{"compound": "Ir(CH2CHCH2)(CO)3* + O* → Ir(CH2CHCH)(CO)3* + OH* over Ir(211) at an O precoverage of 7.7 per nm²", "system": "1.82 nm² surface supercell", "method": "harmonic transition-state theory on r²SCAN+rVV10//rev-vdW-DF2", "remark": "the same calculation in rev-vdW-DF2 missed its lab check on clean surfaces' barriers; an adsorbed state may be short-lived; it may split as it lands; only an estimate, as no saddle converged; may be too fast, as any rise to the separated fragments isn't counted", "log₁₀(k1/s⁻¹), forward step, per site with θ = 1 for each adsorbed reactant, T = 200 °C": 4.1, "log₁₀(k1/s⁻¹), forward step, per site with θ = 1 for each adsorbed reactant, T = 300 °C": 5.7, "log₁₀(k1/s⁻¹), forward step, per site with θ = 1 for each adsorbed reactant, T = 400 °C": 6.8}
{"compound": "reaction Ru(acac)2(CO)2* → Ru(acac)(CO)2* + acac* on Ru(10-15) precovered with 1.2 acac per nm²", "system": "1.69 nm² cell, acac: acetylacetonate", "method": "harmonic transition-state theory on optB88-vdW//rev-vdW-DF2", "remark": "the same calculation in rev-vdW-DF2 missed its lab check on clean surfaces' barriers; DFT didn't follow the whole path; may be too fast, as any rise to the separated fragments isn't counted", "log10 of the forward rate constant in s⁻¹ at 200 °C": 8.5, "log10 of the forward rate constant in s⁻¹ at 300 °C": 9.5, "log10 of the forward rate constant in s⁻¹ at 400 °C": 10.2, "log10 of the reactive uptake coefficient at 300 °C, excluding site blocking by the layer": 0.0}
{"compound": "the reaction SiHCl3* → SiHCl2* + Cl* on Si-terminated MnP-type RhSi(011) (axes b < a < c) precovered with 12.6 Si per nm²", "system": "1.58 nm² cell", "method": "harmonic transition-state theory on optB88-vdW//rev-vdW-DF2", "remark": "the same calculation in rev-vdW-DF2 missed its lab check on clean surfaces' barriers; the search may have missed a lower arrangement of the layer; the saddle is mainly another motion than the bond's breaking", "log10 of the forward rate constant in s⁻¹ at 200 °C": 8.0, "log10 of the forward rate constant in s⁻¹ at 300 °C": 8.7, "log10 of the forward rate constant in s⁻¹ at 400 °C": 9.3, "log10 of the probability of reaction per surface impingement from the gas at 300 °C": -2.7}
{"compound": "ligand dissociation step Ni(cyclo[C(CHCH3)CHCHCHCH])(ad) → cyclo[C(CHCH3)CHCHCHCH](ad) + Ni(ad) on the Al-terminated (10-11) facet of Ni2Al3", "method": "harmonic transition-state theory on optB88-vdW//rev-vdW-DF2", "remark": "the same calculation in rev-vdW-DF2 missed its lab check on barriers; the surface itself rearranges", "log10 of the forward rate constant in s⁻¹ at 200 °C": -0.5, "log10 of the forward rate constant in s⁻¹ at 300 °C": 1.8, "log10 of the forward rate constant in s⁻¹ at 400 °C": 3.5}
{"compound": "reaction Mo((CH3)3CN)2(N(CH3)2)2* → Mo(CH3C(CH2)(CH3)N)((CH3)3CN)(N(CH3)2)2* + H* on Mo(321) precovered with 1.8 (CH3)3CN per nm²", "system": "1.67 nm² surface supercell", "method": "harmonic transition-state theory on RPBE//rev-vdW-DF2", "remark": "it may split as it lands; may be too fast, as any rise to the separated fragments isn't counted; the reactant is unbound in this method, so this means little", "log10 of the forward rate constant in s⁻¹ at 200 °C": -7.4, "log10 of the forward rate constant in s⁻¹ at 300 °C": -4.1, "log10 of the forward rate constant in s⁻¹ at 400 °C": -1.7}
{"compound": "the reaction AlI* → Al* + I* on Al/Cu-terminated η2-CuAl(001) (axes b < c < a)", "method": "harmonic transition-state theory on rev-vdW-DF2", "remark": "this method missed its lab check on barriers", "log10 of the forward rate constant in s⁻¹ at 200 °C": 10.7, "log10 of the forward rate constant in s⁻¹ at 300 °C": 11.0, "log10 of the forward rate constant in s⁻¹ at 400 °C": 11.2, "common logarithm of the rate constant of the back reaction in s⁻¹ per site, at 300 °C and unit coverages": 9.8, "log10 of the probability of reaction per surface impingement from the gas at 300 °C": 0.0}
{"compound": "Si2H6* → SiH3SiH2* + H* on Rh(111) precovered with 1.3 hfac nm⁻²", "system": "1.57 nm² cell, hfac: hexafluoroacetylacetonate", "method": "harmonic transition-state theory on optB88-vdW//rev-vdW-DF2", "remark": "the same calculation in rev-vdW-DF2 missed its lab check on clean surfaces' barriers; it may split as it lands; no saddle was found on the path; further bonds break past the saddle", "log10 of the forward rate constant in s⁻¹ at 200 °C": 12.8, "log10 of the forward rate constant in s⁻¹ at 300 °C": 13.0, "log10 of the forward rate constant in s⁻¹ at 400 °C": 13.1}
{"compound": "Al(acac)* → Al* + acac* on the Al/Ru-terminated RuAl(110) surface", "system": "acac: acetylacetonate", "method": "harmonic transition-state theory on RPBE//rev-vdW-DF2", "remark": "a much lower path may exist; DFT didn't follow the whole path", "log10 of the forward rate constant in s⁻¹ at 200 °C": -13.1, "log10 of the forward rate constant in s⁻¹ at 300 °C": -8.9, "log10 of the forward rate constant in s⁻¹ at 400 °C": -5.9, "common logarithm of the rate constant of the back reaction in s⁻¹ per site, at 300 °C and unit coverages": 6.7}
{"compound": "dissociation of adsorbed AlH(CH2CHCH2) into Al(CH2CHCH2)* and H* on Al-terminated NiAl(100)", "method": "harmonic transition-state theory on optB88-vdW//rev-vdW-DF2", "remark": "the same calculation in rev-vdW-DF2 missed its lab check on barriers", "log10 of the forward rate constant in s⁻¹ at 200 °C": 9.0, "log10 of the forward rate constant in s⁻¹ at 300 °C": 9.8, "log10 of the forward rate constant in s⁻¹ at 400 °C": 10.4, "common logarithm of the rate constant of the back reaction in s⁻¹ per site, at 300 °C and unit coverages": 8.3}
{"compound": "surface step SiI2OH* → SiI2* + OH* on molybdenum/silicon-terminated tetragonal MoSi2(110)", "method": "harmonic transition-state theory on optB88-vdW//rev-vdW-DF2", "remark": "the same calculation in rev-vdW-DF2 missed its lab check on barriers", "log10 of the forward rate constant in s⁻¹ at 200 °C": 0.7, "log10 of the forward rate constant in s⁻¹ at 300 °C": 2.7, "log10 of the forward rate constant in s⁻¹ at 400 °C": 4.0, "common logarithm of the rate constant of the back reaction in s⁻¹ per site, at 300 °C and unit coverages": 8.1}
{"compound": "reaction Zr(C2H5)Cp2Cl* → Zr(C2H4)Cp2Cl* + H* on Al-terminated D023-ZrAl3(110)", "method": "harmonic transition-state theory on RPBE//rev-vdW-DF2", "log10 of the forward rate constant in s⁻¹ at 200 °C": 1.1, "log10 of the forward rate constant in s⁻¹ at 300 °C": 3.0, "log10 of the forward rate constant in s⁻¹ at 400 °C": 4.4, "common logarithm of the rate constant of the back reaction in s⁻¹ per site, at 300 °C and unit coverages": 5.1}
{"compound": "reaction Cu(hfac)(cod)* → Cu(cyclo[CH2CH2CHCHCH2CHCHCH])(hfac)* + H* on Al-terminated θ-CuAl2(001) precovered with 1.6 hfac per nm²", "system": "1.83 nm² cell, cod: 1,5-cyclooctadiene, hfac: hexafluoroacetylacetonate", "method": "harmonic transition-state theory on RPBE//rev-vdW-DF2", "remark": "the surface itself rearranges; the layer rearranges into a higher form than its reference, and a lower one may exist; an adsorbed state may be short-lived; it may split as it lands; the barrier may be far too high, as the path may not begin at the reactant's lowest pose; the barrier may be too low, as DFT didn't follow the whole path; may be too fast, as any rise to the separated fragments isn't counted; the reactant is unbound in this method, so this means little", "log10 of the forward rate constant in s⁻¹ at 200 °C": -2.2, "log10 of the forward rate constant in s⁻¹ at 300 °C": 0.6, "log10 of the forward rate constant in s⁻¹ at 400 °C": 2.6}
{"compound": "HfHF(ads) → HfF(ads) + H(ads) on HfN(100) with mixed Hf/N termination", "method": "harmonic transition-state theory on RPBE//rev-vdW-DF2", "log10 of the forward rate constant in s⁻¹ at 200 °C": -0.4, "log10 of the forward rate constant in s⁻¹ at 300 °C": 2.0, "log10 of the forward rate constant in s⁻¹ at 400 °C": 3.7, "common logarithm of the rate constant of the back reaction in s⁻¹ per site, at 300 °C and unit coverages": 5.5}
{"compound": "dissociation of adsorbed CH into adsorbed C and H atoms on the Si/Ti-terminated Ti5Si3(0001) surface", "method": "harmonic transition-state theory on optB88-vdW//rev-vdW-DF2", "remark": "the same calculation in rev-vdW-DF2 missed its lab check on barriers; the program warned about an electronic state", "log10 of the forward rate constant in s⁻¹ at 200 °C": 4.0, "log10 of the forward rate constant in s⁻¹ at 300 °C": 5.5, "log10 of the forward rate constant in s⁻¹ at 400 °C": 6.6}
{"compound": "the reaction TiF4* → TiF3* + F* on Si-terminated C54-TiSi2(111) precovered with 10.3 Cl per nm²", "system": "1.36 nm² cell", "method": "harmonic transition-state theory on r²SCAN+rVV10//rev-vdW-DF2", "remark": "the same calculation in rev-vdW-DF2 missed its lab check on clean surfaces' barriers; the surface itself rearranges; the layer rearranges into a lower form than its reference; counts from the reactant's rearranged layer; the top may be too high, as its layer is in a higher form than the reactant's; may include a further rebuilding of the surface; a lower path, on which other bonds change too, may exist; only an estimate, as no saddle converged; may be too fast, as any rise to the separated fragments isn't counted", "log10 of the forward rate constant in s⁻¹ at 200 °C": -15.7, "log10 of the forward rate constant in s⁻¹ at 300 °C": -11.0, "log10 of the forward rate constant in s⁻¹ at 400 °C": -7.8}
{"compound": "reaction Co(iPr-amd)2* → Co(CH3CH(CH3)NC(CH3)NC(CH3)CH3)(iPr-amd)* + H* on Co/Si-terminated CoSi(100) precovered with 14.1 Si per nm²", "system": "1.56 nm² cell, iPr-amd: N,N'-diisopropylacetamidinate", "method": "harmonic transition-state theory on optB88-vdW//rev-vdW-DF2", "remark": "the same calculation in rev-vdW-DF2 missed its lab check on clean surfaces' barriers; the surface itself rearranges; DFT didn't follow the whole path; may be too fast, as any rise to the separated fragments isn't counted", "log10 of the forward rate constant in s⁻¹ at 200 °C": -1.0, "log10 of the forward rate constant in s⁻¹ at 300 °C": 1.1, "log10 of the forward rate constant in s⁻¹ at 400 °C": 2.6, "log10 of the probability of reaction per surface impingement from the gas at 300 °C": 0.0}
{"compound": "the reaction SiH2I2* → SiH2I* + I* on Si-terminated IrSi(011) (axes b < a < c) precovered with 8.9 Cl per nm²", "system": "1.57 nm² cell", "method": "harmonic transition-state theory on r²SCAN+rVV10//rev-vdW-DF2", "remark": "the same calculation in rev-vdW-DF2 missed its lab check on clean surfaces' barriers; it may split as it lands; DFT didn't follow the whole path", "log10 of the forward rate constant in s⁻¹ at 200 °C": 5.9, "log10 of the forward rate constant in s⁻¹ at 300 °C": 6.9, "log10 of the forward rate constant in s⁻¹ at 400 °C": 7.6}
{"compound": "surface reaction MoO2Cl2* + Si* ⟶ MoO2Cl* + SiCl* over Si-terminated Mo3Si(110) with 8.9 nm⁻² of preadsorbed Si", "system": "1.35 nm² surface supercell", "method": "harmonic transition-state theory on optB88-vdW//rev-vdW-DF2", "remark": "the same calculation in rev-vdW-DF2 missed its lab check on clean surfaces' barriers; an adsorbed state may be short-lived; the surface itself rearranges; the layer rearranges into a higher form than its reference, and a lower one may exist; a lower path, on which other bonds change too, may exist; may be too fast, as any rise to the separated fragments isn't counted; further bonds break past the saddle", "log₁₀(k1/s⁻¹), forward step, per site with θ = 1 for each adsorbed reactant, T = 200 °C": 3.5, "log₁₀(k1/s⁻¹), forward step, per site with θ = 1 for each adsorbed reactant, T = 300 °C": 5.1, "log₁₀(k1/s⁻¹), forward step, per site with θ = 1 for each adsorbed reactant, T = 400 °C": 6.1}
{"compound": "splitting of surface-bound Si2Cl6 into surface-bound SiCl2SiCl3 and Cl on the Ni/Si-terminated (111) face of NiSi already carrying 2.6 PF3 adsorbates per square nanometer", "system": "1.16 nm² surface supercell", "method": "harmonic transition-state theory on RPBE//rev-vdW-DF2", "remark": "the saddle is mainly another motion than the bond's breaking; may be too fast, as any rise to the separated fragments isn't counted; the reactant is unbound in this method, so this means little", "log10 of the forward rate constant in s⁻¹ at 200 °C": -3.6, "log10 of the forward rate constant in s⁻¹ at 300 °C": -0.9, "log10 of the forward rate constant in s⁻¹ at 400 °C": 1.0}
{"compound": "Ni(CH2CHCH2)2* → Ni(CH2CHCH2)(CH2CHCH)* + H* step on Si-terminated NiSi2(111) at a CH3 precoverage of 5.2 nm⁻²", "system": "1.15 nm² surface supercell", "method": "harmonic transition-state theory on RPBE//rev-vdW-DF2", "remark": "may be too fast, as any rise to the separated fragments isn't counted; the reactant is unbound in this method, so this means little", "log10 of the forward rate constant in s⁻¹ at 200 °C": -1.4, "log10 of the forward rate constant in s⁻¹ at 300 °C": 1.0, "log10 of the forward rate constant in s⁻¹ at 400 °C": 2.8}
{"compound": "the reaction SiH2N(CH3)2* → SiHN(CH3)2* + H* on Si-terminated HfSi(210) (axes b < c < a)", "method": "harmonic transition-state theory on optB88-vdW//rev-vdW-DF2", "remark": "the same calculation in rev-vdW-DF2 missed its lab check on barriers", "log10 of the forward rate constant in s⁻¹ at 200 °C": 10.5, "log10 of the forward rate constant in s⁻¹ at 300 °C": 11.0, "log10 of the forward rate constant in s⁻¹ at 400 °C": 11.4, "common logarithm of the rate constant of the back reaction in s⁻¹ per site, at 300 °C and unit coverages": 10.9}